How well do first-principles methods describe Zr2TlC (P63/mmc)?

Density
- calculated, GGA-PBEsol: 9.168 g/cm³
- calculated, r²SCAN: 8.93 g/cm³
- calculated, r2SCAN+rVV10: 9.02 g/cm³
- lab: 9.17 g/cm³ (M2AX (211 MAX phase), theoretical density from lattice parameters)

Lattice constant a
- calculated, GGA-PBEsol: 3.34 Å
- calculated, r²SCAN: 3.38 Å
- lab: 3.36 Å (Cr2AlC type (H-phase))

Lattice constant c
- calculated, GGA-PBEsol: 14.87 Å
- calculated, r²SCAN: 15 Å
- lab: 14.79 Å (Cr2AlC type (H-phase))
- lab: 14.78 Å (M2AX (211 MAX phase))